Relaxed structures from a DFT study of the aqueous cleavage of the In-P bond of In(OH)2(H2O)-PH2 (a cluster model of InP) by OH⁻; no further explicit waters, hydrolysis

They can include metastable forms and fragments. Learned potentials proposed many of the starting structures.

The reactants' complex (7 H, 1 In, 4 O and 1 P atoms, charge -1, singlet), relaxed in B3LYP-D4 in a continuum of water:
13
pbc="F F F"
O -0.186 -1.63 -0.306
In -0.465 0.403 0.256
O 1.486 0.957 0.872
O 2.442 -1.592 0.485
P -1.605 1.928 -1.401
O -1.238 0.156 2.191
H -0.323 -1.717 -1.261
H 1.841 1.629 0.272
H 2.315 -0.63 0.677
H 1.541 -1.813 0.138
H -2.732 1.071 -1.549
H -0.915 1.372 -2.515
H -2.16 -0.135 2.141

The products' complex (7 H, 1 In, 4 O and 1 P atoms, charge -1, singlet), relaxed in B3LYP-D4 in a continuum of water:
13
pbc="F F F"
O 1.539 0.164 1.549
In -0.435 -0.442 1.283
O -1.624 1.107 0.548
O -0.985 -1.077 3.182
P 0.757 0.23 -2.503
O -0.647 -2.023 -0.052
H 1.888 0.459 0.694
H -1.405 1.924 1.022
H -0.351 -1.709 -0.923
H -1.927 -1.304 3.186
H 1.548 0.425 -3.667
H -0.036 1.39 -2.696
H 1.678 0.857 -1.623

An intermediate (7 H, 1 In, 4 O and 1 P atoms, charge -1, singlet), relaxed in B3LYP-D4 in a continuum of water:
13
pbc="F F F"
O -1.41 -1.462 1.022
In 0.248 -1.181 -0.166
O 1.452 -2.833 0.024
O 0.03 -0.516 -2.103
P -0.834 2.659 0.298
O 1.325 0.515 0.748
H -1.899 -0.624 1.053
H 2.121 -2.824 -0.677
H -0.326 0.387 -2.059
H 0.635 1.324 0.656
H -0.915 2.4 -1.105
H -1.903 1.762 0.607
H 1.475 0.395 1.703
